Calculated properties

CH3⁺ + CH3 + 2e⁻ channel in electron ionization of gaseous C2H6, parent molecule: ethane by CCSD(T)//ωB97X-D3(BJ) → reaction threshold energy from thermochemistry at 0 K 13.58 eV